r²SCAN run on (111̄) β-TaON surface (P2₁/c) finished: valence band maximum below the vacuum level = 6.54 eV